1. H_i close to the Si(110)–SiO2 boundary, depth 7.5 Å in Si (interface 2), bonded to 2 Si in charge state +1 and to 1 Si in charge state -1: HSE06 hybrid DFT (remark: one site in one model; a metastable level; this method missed its lab check) trap energy ET − EV for the +1/0 transition, referenced to the Si valence band 0.96 eV, trap level depth Ec − Et for the +1/0 transition, relative to Ec of silicon 0.16 eV, +1/0 CTL referenced to the VBM of amorphous SiO2 4.54 eV, separation between the amorphous SiO2 conduction-band edge and the +1/0 trap level, EC − Et 2.93 eV, trap energy ET − EV for the 0/-1 transition, referenced to the Si valence band 0.60 eV, trap level depth Ec − Et for the 0/-1 transition, relative to Ec of silicon 0.52 eV